DFT results

crystal, space group, case, functional, remark, result
Mg4SSe2Te, P-4m2, -0.8% uniaxial strain along [110], DFT-r2SCAN, -, lowest optical-branch frequency at the BZ center (negative for an imaginary mode) 53.75 cm^-1; ⟨ε_∞⟩ 4.375; directionally averaged long-wavelength refractive index 2.092
ZrNb2AlC2, P63/mmc, -, DFT-r2SCAN, -, atomic volume 14.1 A^3/atom
Zn2Ni3Si, R-3m, -, r²SCAN+rVV10, -, average DOS within approximately ±0.2 eV of the Fermi level 0.331 states/eV per atom
NaBeAs, P4/nmm, -, DFT-HSE06, without LO-TO splitting, highest phonon wavenumber at q = 0 (without LO–TO splitting) 549 cm^-1